DFT results

Cd2SnSiSb4 (space group I-4) by SevenNet-l3i5 (machine-learned potential) (remark: without LO-TO splitting) => top optical phonon 282 cm-1
Sr6HfO8 (space group Fm-3m, #225) by HSE (remark: without LO-TO splitting) => top optical phonon 589 cm-1
SrOF (space group C2/m, #12) by r2SCAN+D3(BJ) (remark: without LO-TO splitting) => top optical phonon 883 cm-1
YRhC2 (space group Amm2, #38) by PET-MAD-S 1.6 (machine-learned potential) (remark: without LO-TO splitting) => top optical phonon 1425 cm-1
LuCoC2 (space group Amm2, #38), +2.25% shear deformation between [001] and [010] by r²SCAN (remark: doubtful: the differences between the cells may be largely numerical noise or rounding; without LO-TO splitting) => top optical phonon 1331 cm-1
Pd2Co3In3 (space group P-62m) by PET-OMat-S (machine-learned potential) (remark: without LO-TO splitting) => top optical phonon 276 cm-1
cobalt digermanide (CoGe2) (space group Cmce, #64), +1.5% (001) biaxial strain, out-of-plane dimension fixed by r²SCAN (remark: without LO-TO splitting) => top optical phonon 275 cm-1
Sc4CS3 (space group I4/mmm, #139) by HSE (remark: without LO-TO splitting) => top optical phonon 541 cm-1
Sc3Ti3Ru2Al4 (space group I4/mmm, #139), +4.5% shear deformation between [100] and [001] by GGA-PBEsol (remark: without LO-TO splitting) => top optical phonon 363 cm-1
MoNi2Cu (space group P4/mmm) by PET-OMat-S (machine-learned potential) (remark: without LO-TO splitting) => top optical phonon 259 cm-1
FrRbAg2Te2 (space group P-3m1), at 4.5 GPa by r²SCAN (remark: without LO-TO splitting) => top optical phonon 158 cm-1
AgCuF6 (space group R-3, #148), +2.4% equibiaxial strain in (11-20) by r²SCAN (remark: without LO-TO splitting) => top optical phonon 510 cm-1
RbCsMgBrCl3 (space group I4mm, #107) by r²SCAN (remark: without LO-TO splitting) => top optical phonon 251 cm-1
FePd2Cu (space group P4/mmm, #123), -0.75% uniaxial deformation along [001] by r²SCAN (remark: without LO-TO splitting) => top optical phonon 255 cm-1
CdPdAu6 (space group I4/mmm) by GGA-PBEsol (remark: without LO-TO splitting) => top optical phonon 164 cm-1
Ca2AgIn (space group P4/mmm, #123) by rev-vdW-DF2 (remark: without LO-TO splitting) => top optical phonon 171 cm-1
ordered Mg0.5Hg0.5Te (space group P-4m2, #115), +1% equibiaxial strain in (001) by GGA-PBEsol (remark: without LO-TO splitting) => top optical phonon 244 cm-1
LaZnSi (space group P6_3/mmc, #194) by DFT-LDA (remark: without LO-TO splitting) => top optical phonon 336 cm-1
In4AlAs5 (space group I-4m2) by r²SCAN (remark: without LO-TO splitting) => top optical phonon 347 cm-1
SrMgCuSi2 (space group I-4m2, #119) by HSE (remark: without LO-TO splitting) => top optical phonon 409 cm-1
TiAgB (space group Cmcm, #63) by PET-OMAD-S (machine-learned potential) (remark: without LO-TO splitting) => top optical phonon 838 cm-1
AuPS2 (space group Cm, #8), uniaxially strained by +2.4% along [001], zero transverse strain by HSE06+D3 (remark: without LO-TO splitting) => top optical phonon 694 cm-1
Al6Ge5 (space group R-3c, #167) by MACE-MPA-0 (machine-learned potential) (remark: without LO-TO splitting) => top optical phonon 310 cm-1
LiRuIn2 (space group Fm-3m, #225) by MACE-MPA-0 (machine-learned potential) (remark: without LO-TO splitting) => top optical phonon 309 cm-1